Computed values

We ran r²SCAN on Y$_{6}$P$_{5}$ [C2/m] and found that its minimum Y–P interatomic distance is 2.76 Å.